Computed values

| compound | method | remark | thermodynamic energy threshold E_thr at 0 K [eV] |
|---|---|---|---|
| gas-phase dissociative ionization e⁻ + ZrMe4 → ZrMe3 + CH3⁺ + 2 e⁻ | B2GP-PLYP-D3(BJ)//ωB97X-D3(BJ) | not checked against measurements | 12.96 |
| the gas-phase dissociative electron attachment e⁻ + ZrFCl → ZrCl + F⁻ | r²SCAN-D4//ωB97X-D3(BJ) | not checked against measurements; a ground state's spin is unsure | 3.47 |